At the HSE06 on r2SCAN geometries level, an In atom (bonded to 6 O at 2.05 to 2.57 Å) in non-crystalline In-Ga oxide of metal composition In:Ga = 1:1 (defect-free, quenched sample 8) (remark: such values missed their lab check, which had only other elements; a learned potential made the glass) shows a quadrupole coupling C_Q of ¹¹⁵In of 301 MHz.

According to ωB97X-D3(BJ), gaseous Ta(OH)4Br has a dipole moment of 1.32 D.

At the HSE06 on r2SCAN geometries level, an O atom (bonded to 3 In and 1 Ga; 3.79 Å from the defect) at an O vacancy with one H 2.3 Å away (charge -1; as H on metal; the missing O was bonded to 3 In; the metals nearest to the vacant site are In at 1.3 Å, In at 2.0 Å, In at 2.5 Å, In at 3.7 Å and In at 3.8 Å) in amorphous In-Ga oxide (In:Ga = 3:1) (remark: such values missed their lab check; a learned potential made the glass; the structure isn't a minimum in HSE06; it may ionize in a larger cell; metals trap two of the electrons, and in HSE06 such forms are almost never as stable as charge +1) shows a quadrupole coupling C_Q of ¹⁷O of 2.85 MHz.

At the rev-vdW-DF2 with HSE06 band edges level, an Ir_B center in cubic boron arsenide in F-43m, cubic (with the pure elements as reservoirs) (remark: not checked against measurements) shows a formation energy with Fermi level in mid gap of 3.24 eV and a most stable charge with Fermi level in mid gap of 0.00 e.

According to DFT-PBEsol, the band of the bend of SiH bonded to Ge and two Si (2 modes per cell) beside the reacting site before the step B2H6(g) → BH3* + BH3(g) (at two bonded surface atoms (bare Ge and bare Ge)) on otherwise H-terminated Si(110) (1.3 nm² cell) has a harmonic wavenumber (intensity-weighted mean) of 583 cm-1.

At the LAK on r2SCAN geometries level, an O atom (bonded to 4 Zn; 2.94 Å from the defect) at interstitial H (charge -1; as H on metal; nearest metals Zn at 1.7 Å, Zn at 1.9 Å, Zn at 2.5 Å, Zn at 2.8 Å and Zn at 3.1 Å) in amorphous In-Ga-Zn-O (In:Ga:Zn = 2:1:3) (remark: such values missed their lab check; a learned potential made the glass; usually not the lowest form at this charge; includes a lasting rearrangement of the glass) shows a quadrupole coupling C_Q of ¹⁷O of -1.57 MHz.

At the PBEsol with a finer k-mesh on r2SCAN+rVV10 geometries level, (001)-oriented polar orthorhombic HfO2 (space group Pca2_1) between short-circuited (0001)-oriented ruthenium electrodes (8 cation planes thick, hcp Ru strained to fit the film, abrupt single-domain model, polarization counted from cubic fluorite) (remark: the same calculation in r2SCAN+rVV10 missed its lab check; the electrode is strained by up to 6.4%; includes any change in the interface's bonding) shows a change in the electron barrier on polarization switching (pointing away from the electrode minus toward it) of -0.47 eV.

According to DFT (r2SCAN), titanium diffusing by the vacancy mechanism in zirconium carbide (ZrC) in Fm-3m, cubic (on Zr's site, paired with a vacancy of Zr, rich limits set by the pure elements or spontaneous vacancies, ignoring other compounds) (remark: this method missed its lab check; a lower path may be missing; diffusion in real samples may be far faster) has an activation energy of diffusion with equilibrium vacancies (Zr-rich) of 12.00 eV and an activation energy of diffusion with equilibrium vacancies (C-rich) of 10.85 eV.

At the DFT-PBEsol level, layer-doped Pca21 HfO2 (Y cation fraction 12.5%, adjacent cation planes parallel to the ab plane filled in succession, charge compensated by vacancies on 3.12% of the O sublattice) (stress-free, Hf28Y4O62 cell) (remark: not checked against measurements; a more distorted form of the stress-free polar phase is lower) shows a calculated band gap (counting any defect levels) of 3.5 eV.

According to DFT (r2SCAN), molybdenum hopping between interstitial positions in zinc-blende silicon carbide (path: the lowest for long-range travel, charge +1) (remark: not checked against measurements) has a migration barrier at a hydrostatic volume change of -1.5% of 1.686 eV, a migration barrier at a hydrostatic volume change of +1.5% of 1.677 eV, a migration barrier at -2% biaxial strain in the (001) plane in the most favourable orientation of 1.728 eV, a migration barrier at +2% biaxial strain in the (001) plane in the most favourable orientation of 1.699 eV, a migration barrier at -1% strain under uniaxial stress along [110] in the most favourable orientation of 1.685 eV and a migration barrier at +1% strain under uniaxial stress along [110] in the most favourable orientation of 1.713 eV.

At the r2SCAN molecular dynamics level, one impact of a neutral 25 eV He atom on pristine tungsten (100) surface (incident along the normal, on a line that passes 1.63 Å from W at the top and 1.06 Å from W 1.5 Å below the top, slab at 0 K, depths below the host's highest atom, negative above it) (remark: one trajectory, not a mean) shows a kinetic energy of the slab (at 379.9 fs) of 6.27 eV.

According to DFT (r2SCAN), Ti occupying Sc sites at the coincidence-lattice interface of Al3Sc(111) against Ta-terminated TaN(0001) (WC structure) (one solute atom per 0.87 nm², matched at 1:4 surface cells, rotated by 0°, TaN strained by -1.6% and -1.6%) (remark: not checked against measurements; an idealized interface, with no sites tried inside the TaN; the host has moments that may be an artifact; the conductor would break within itself first) has a free-surface segregation energy from a substitutional site in bulk Al3Sc (negative if bound) (solute on the TaN fracture surface) of 2.06 eV.

At the detailed balance with unit sticking on r2SCAN+rVV10//rev-vdW-DF2 level, O2 adsorbed on Al/Ru-terminated RuAl(110) (remark: the same calculation in rev-vdW-DF2 missed its lab check on binding energies; some starts fell apart, so it may be short-lived; the slab's lower magnetic state isn't used) shows a log10 of the desorption rate constant in s⁻¹ (200 °C) of -6.2, a log10 of the desorption rate constant in s⁻¹ (300 °C) of -2.2 and a log10 of the desorption rate constant in s⁻¹ (400 °C) of 0.5.

At the rev-vdW-DF2//r2SCAN+rVV10 level, the reaction N-H* + SiBr4 → N-SiBr3* + HBr (first ligand exchange) on β-Si3N4(0001) with 6.0 NH2 and 6.0 NH per nm² (1.50 nm² cell) (remark: not checked against measurements) shows an adsorption energy before reaction (negative if bound) of -0.40 eV, a reaction energy (from the separated reactants to the separated products) of -0.34 eV and a reaction energy (from the separated reactants to the adsorbed products, before desorption) of -0.19 eV.

According to r2SCAN ΔSCF, an O atom (neighbours In at 2.11 Å (which has 6 O), In at 2.13 Å (6 O), In at 2.20 Å (5 O), In at 2.35 Å (6 O); 2.3 Å from the defect) at an O vacancy (charge +2; the missing O was bonded to 4 In; nearest metals In at 2.1 Å, In at 2.3 Å, In at 2.6 Å, In at 2.7 Å and In at 3.3 Å) in amorphous In2O3 (a-In2O3) (remark: not checked against measurements; a learned potential made the glass; without the cell's charged background, about 0.2 eV higher per unit of positive charge) has a core-level O 1s binding-energy shift (relative to its element's mean in the defect-free film) of 0.34 eV.

According to RPBE//rev-vdW-DF2, the reaction ScI3* + Si* → ScI2* + SiI* on Sc/Si-terminated ScSi(010) (axes c < a < b) (remark: no saddle, and the path may rise further) has an energy of the proposed path's top above the separately adsorbed reactants of 1.82 eV.

At the DFT (r2SCAN) level, interstitial H in amorphous In-Al-Zn oxide (In:Al:Zn = 3:1:2) (charge -1, as a hydroxyl whose O is bonded to Zn at 2.07 Å, In at 2.21 Å, In at 2.30 Å, with the next O 2.25 Å from H) (remark: a learned potential made the glass; this method's wavenumbers just missed their lab check) shows a harmonic O-H stretch wavenumber of 3675 cm-1, a O-H bond length of 0.968 Å and a Bader charge of H of 0.55 e.

At the r2SCAN ΔSCF on r2SCAN+rVV10 geometries level, a Zr atom (in C4H12N2Zr; bonded to 2 N, and to 3 O of the surface) of the adsorbed product of the step O-H* + O-Zr(NMe2)3* → (O)2Zr(NMe2)2* + HNMe2 (earlier: Zr(NMe2)4 binds at O-H and loses NMe2 as HNMe2) on amorphous InGaZnO4 with 6.9 OH groups/nm² (coverage 0.86 per nm²) (remark: not checked against measurements; one small patch, and a learned potential made the glass; the surface is metastable, as it has a lower form; the product may have lower forms; less sure for a transition metal in a compound) shows a core-level Zr 3d5/2 binding-energy shift (relative to Zr bonded to 4 N in gaseous Zr(NMe2)4) of 0.11 eV, an initial-state part of the Zr 3d5/2 shift (relative to Zr bonded to 4 N in gaseous Zr(NMe2)4) of 0.73 eV and a final-state (screening) part of the Zr 3d5/2 shift (relative to Zr bonded to 4 N in gaseous Zr(NMe2)4) of -0.62 eV.

According to LDA + Kubo-Greenwood on PBEsol geometries, randomly distributed substitutional Ta on Ir sites in iridium (Ir) in Fm-3m, cubic (5.8 per 100 lattice sites, atoms at rest, averaged over directions) (remark: spin-orbit coupling, which is left out, would probably raise it) has a residual resistivity of 17.1 μΩ cm and a residual resistivity per defect concentration of 3.0 μΩ cm per % of sites.

At the DD-PBE0 on HSE06 geometries level, the Be_Al–V_N complex in aluminum nitride (AlN) (charge +1, spin 1/2, about Cs symmetry, nucleus: Al with 4 N at 1.88 to 1.91 Å, 3.0 Å from the atom with the most spin, mean of 2 alike) (remark: the sign means little, as η is near 1) shows a quadrupole coupling eQVzz/h of ²⁷Al of -2.72 MHz.

At the r2SCAN+rVV10 level, the reaction 1/2 Br2(g) → Br(surface) on Br-adsorbed Mo(211) (θ = 16.5 Br/nm², initially adsorbate-free surface) (0.97 nm² cell) (remark: this method missed its lab check; a rebuilt layer, which a real surface needn't reach; r2SCAN+rVV10's magnetism here may be an artefact) shows a mean reaction energy (from zero up to this coverage) of -1.70 eV and a mean reaction energy (from 12.4 per nm² up to this coverage) of -0.44 eV.

According to PBEsol on r2SCAN geometries, one extra Sc atom in 7% F fluorosilicate glass (SiOF) (charge +3, Fermi level at mid-gap, mean over cells' lowest sites) (remark: not checked against measurements; the glass is a bond-switching model) has a solution energy (against bulk Sc) of 2.08 eV and a solution energy (against a free Sc atom) of -2.46 eV.

At the optB88-vdW//rev-vdW-DF2 level, the reaction Rh(EtCp)(cod)* → Rh(cod)* + (EtCp)* on Rh(211) precovered with 11.2 H per nm² (1.78 nm² cell, cod: 1,5-cyclooctadiene) (remark: the same calculation in rev-vdW-DF2 missed its lab check on clean surfaces' barriers) shows an energy of the transition state relative to the gas-phase reactant of -2.03 eV.

According to r2SCAN+rVV10, polar orthorhombic (Pca21) Hf0.5Zr0.5O2 ((011) film at 0% biaxial strain, one quasi-random Hf16Zr16O64 cell, uniform polarization reversal through the tetragonal structure) (remark: this method missed its lab check; real films switch at far lower fields) has an intrinsic coercive field from the path's steepest slope (forward) of 14.5 MV/cm and an intrinsic coercive field from the path's steepest slope (backward) of 14.6 MV/cm.

At the PBEsol + Landauer transport level, Ti substituting for Al at the Σ5 (310)[001] symmetric tilt grain boundary in θ-CuAl2 (2.2 solute atoms per nm²) (remark: the same calculation in r2SCAN missed its lab check on pure metals' clean boundaries; may include another fault beside the boundary; may not be converged) shows a specific resistance added to the clean boundary's of 0.364 fΩ m², a specific resistance of 0.811 fΩ m², a mean electron reflection probability of 43.7 % and a Landauer conductance per area of 0.5383 ×10¹⁵ S/m².

According to r2SCAN+rVV10//rev-vdW-DF2, the reaction SiH3Cl* → SiH3* + Cl* on Ni/Si-terminated NiSi(111) precovered with 8.6 CO per nm² (1.16 nm² cell) (remark: the same calculation in rev-vdW-DF2 missed its lab check on clean surfaces' barriers; the surface itself rearranges; the barrier may be too high, as the path starts above the reactants' lowest state; the layer rearranges into a higher form than its reference, and a lower one may exist) has an activation barrier from the adsorbed reactant of 2.31 eV.

According to LDA + Kubo-Greenwood on PBEsol geometries, randomly distributed substitutional Ta on Ru sites in ruthenium (Ru) in P63/mmc, hexagonal (6.2 per 100 lattice sites, atoms at rest, averaged over directions) has a residual resistivity of 17.9 μΩ cm and a residual resistivity per defect concentration of 2.9 μΩ cm per % of sites.

According to DD-PBE0 on HSE06 geometries, Y on La's site next to Y on La's site in hexagonal La2O3 in P-3m1 (charge +1, spin 1/2, about Cs symmetry, nucleus: La with 7 O at 2.31 to 3.07 Å, 3.07 Å from the atom with the most spin, mean of 2 alike) (remark: the isotropic part lacks core polarization) has an isotropic ¹³⁹La hyperfine coupling a of -5.18 MHz and an axial ¹³⁹La hyperfine coupling b (A∥ = a + 2b) of 3.64 MHz.

According to optB88-vdW on rev-vdW-DF2 geometries, an ordered monolayer of the alcohol C18H38O (R-OH → RO* + H*, R = octadecyl, H* on a surface anion) on bare rutile GeO2(110) (remark: this kind of calculation missed its lab check; sensitive to the slab's thickness; at one density or more, protons moved, so the layer isn't quite the equation's product) has a packing density with the lowest energy per molecule (out of 2.8, 3.74 and 4.2) of 2.80 molecules/nm².

At the DD-r2SCAN level, the N_O–V_Ga complex in beta-gallium oxide in C2/m, monoclinic (on the Ga site with 4 O neighbours at a mean 1.84 Å and the O site with 3 Ga neighbours at a mean 1.87 Å, net spin 0 μB at charge +2 and 1 μB at charge +1) (remark: one charge is never the lowest (negative U); the same atoms are lower as another defect; it has rearranged away from the named sites; the host also self-traps holes; such values missed their lab check) shows an emission width at 0 K (hole capture at charge +1) of 0.65 eV.

At the level of a mean-field microkinetic model on optB88-vdW//rev-vdW-DF2 (worse than guessing on published processes), thermal ALD of ZrAl3 on Al-terminated D023-ZrAl3(110) from Zr(CH3O)(MeCp)2(CH3), then Al(CH3)3 (doses: 10 Pa for 2 s then 100 Pa for 10 s, with 5 s purges) (remark: this model missed its lab check; the model has no sink for the precursor's carbon, so any that stays limits growth; no growth of ZrAl3, with solid C favoured; that may be false, as this functional puts deposition too far uphill) shows a net Al growth per cycle (300 °C) of 0.00 atoms/nm² and a net Zr growth per cycle (300 °C) of 0.00 atoms/nm².

According to r2SCAN+rVV10, the etch step (*Ge)(*Si)(*SiH)Ge(OH) + H2O(g) → (*Ge)(*Si)Ge(OH)2 + *SiH2 (H2O breaking the Ge-Si dimer bond) on Si0.5Ge0.5(100)(2×1) with two H per dimer (one on each atom) (at the Ge that starts bonded to O at 1.81, Si at 2.40, Si at 2.48 and Ge at 2.45 Å, whose 2.48 Å bond breaks, 1.22 nm² cell) (remark: its k-points omit Γ, so the gap may be too wide; one random arrangement of the alloy) has a highest occupied level of the slab (before the step, relative to vacuum) of -5.05 eV and a lowest unoccupied level of the slab (before the step, relative to vacuum) of -3.40 eV.